DFT results

According to DFT (LDA), TaSnSe₄ (P2/m, no. 10) (remark: without LO-TO splitting) has a top zone-centre optical mode of 220 cm^-1.